TiVO4 (titanium vanadium oxide) [Pmma], (110) face, t_film = 6.6 Å; HSE06 hybrid DFT (remark: doubtful); ionization energy: 5.91 eV
C54 Al2Ru, silver dopant on a ruthenium site (AgRu), 1/8 substitution; HSE06 hybrid DFT; calculated highest occupied to lowest unoccupied eigenvalue gap: 0.000 eV
HfMn4P2 (hafnium manganese phosphide) [P42/mnm]; PET-OMat-S (machine-learned potential); elastic modulus C44: 128.4 GPa; ν (Hill average): 0.269; longitudinal wave velocity of the polycrystalline aggregate: 6.090 km/s; aggregate shear-wave velocity VS: 3.426 km/s; Debye temperature ΘD from the average sound velocity: 491.7 K
intermetallic BaMgPt2Al [I-4m2], iron dopant on a platinum site (FePt), 1/10 substitution; HSE06 hybrid DFT; electronic density of states near the Fermi level (within about 0.4 eV): 0.394 states/eV per atom; electron spin polarization in an energy window around EF: 0.09 %; total spin magnetic moment of the cell: 3.014 μB; largest atomic spin magnetic moment: 3.081 μB
Ga3Al2P4Sb [Cm], Mg substituting for Al (next to 4 P), 1 in 6; DFT (PBEsol); energy of substitution: 0.46 eV
intermetallic MgSc5Pt4 [P4/mmm], (110) face, t_film = 9.4 Å; mBEEF; work function φ: 3.76 eV
UAg2Tl2Se4 (uranium silver thallium selenide) [C2/m], (010) face, t_film = 4.2 Å; DFT (PBEsol); mean nearest-neighbour distance: 2.658 Å; z_max − z_min of the slab's atomic positions: 3.697 Å; minimum nearest-neighbour distance: 2.549 Å
MgCaP2Se6 [R3], two-dimensional (2D) nanosheet, number of layers: 4; DFT-LDA; ionization energy: 6.37 eV
YNiCuSi2 (yttrium nickel copper silicide) [I-4m2], (100) face, t_film = 7.9 Å; HSE06 hybrid DFT; calculated VBM–CBM gap: 0.00 eV
Sn2Ge3Se2Te3 [R3m], neutral Ge vacancy (site 3 of 3), 40-atom cell, from the pure elements; DFT (PBEsol); defect formation energy: 0.23 eV
In4GeS3 [Pmmn], (100) face, t_film = 13.9 Å; DFT (PBEsol); surface energy per unit area: 0.33 J m-2
ordered Si0.5Ge0.125Sn0.375 [Pmm2], neutral germanium vacancy (VGe), 32-atom simulation cell; optB88-vdW; electronic density of states near the Fermi level (within about 0.4 eV): 0.213 states/eV per atom
intermetallic Ca3PdNi [P21/m], (010) face, t_film = 6.2 Å; optB88-vdW; work function φ: 1.85 eV
InGa2As3 [C2221]; DFT (PBEsol); atomic volume: 24.4 Å³ per atom
La3O8 (lanthanum oxide) [P-31m]; TM; calculated VBM–CBM gap: 0.00 eV
AlIn3As2Sb2 [P3m1], tellurium dopant on an antimony site (TeSb) (site 2 of 2), 1/8 substitution; r2SCAN+D3(BJ)+SOC (remark: doubtful); energy of substitution: 0.13 eV